- Ag₃VSe₃S in R3m: r2SCAN+rVV10 cell volume per atom 27 Å³/atom
- Cu3AsS4 in P-43m: r²SCAN V_zz(Cu) 4.13 ×10²¹ V/m², EFG asymmetry parameter η at the Cu site 0.00, Cu quadrupolar coupling magnitude 22.0 MHz, frequency of the uppermost Cu NQR line 11.0 MHz, V_zz(As) 0.00 ×10²¹ V/m², V_zz(S) 18.4 ×10²¹ V/m²
- AgAl2OCl5 in Pbca: r²SCAN chlorine 3p occupation number per atom 5.5, occupied Cl 3p band centre relative to the VBM -2.48 eV
- RhIn₆Sb₂ in P-62m, Sb-121 Moessbauer spectrometry: r2SCAN+rVV10 Sb Mössbauer isomer shift with respect to InSb -1.59 mm/s, antimony nuclear quadrupole coupling e²Qq 3.31 mm/s, V_zz(Sb) -7.55 ×10²¹ V/m², EFG asymmetry parameter η at the Sb site 0.00
- Ba2NdIrO6 in Fm-3m: r²SCAN Ba 5d contribution to N(E_F) in states per eV per Ba atom 0.063, Nd 5d contribution to N(E_F) in states per eV per Nd atom 0.12, Ir 5d contribution to N(E_F) in states per eV per Ir atom 1.63, O 2p contribution to N(E_F) in states per eV per O atom 0.17
- BaAg8Al4 in I4/mmm: r²SCAN Ba 5d contribution to N(E_F) in states per eV per Ba atom 0.71, Ag 4d contribution to N(E_F) in states per eV per Ag atom 0.050, Al 3p contribution to N(E_F) in states per eV per Al atom 0.39
- RbMgHF₂ in P4/mmm: r²SCAN density-of-states mass of conduction electrons 0.95 mₑ, CB effective density of states at 300 K 2.3e+19 cm⁻³, energy separation between the two lowest conduction bands 2.85 eV, m_h* 2.3 mₑ, valence band DOS mass 6.3 mₑ, N_v at 300 K 4e+20 cm⁻³
- ScFe₂RuC in P4/mmm: r²SCAN bulk modulus B_0 175 GPa